1. aluminum antimonide (AlSb), (1 1 0) surface plane, 10.9 Å film: HSE06@PBE E_vac − E_VBM 5.16 eV [experiment: ionisation energy = 5.15 eV (single crystal, (110) face, photoelectric threshold)]